crystal & space group & functional & average distance from the S site to its first coordination shell [angstrom] \\
\hline
ZnC4H4S4 & C2, monoclinic & DFT (r2SCAN) & 1.684 \\
RbKS5 & Cm & DFT (PBEsol) & 2.460 \\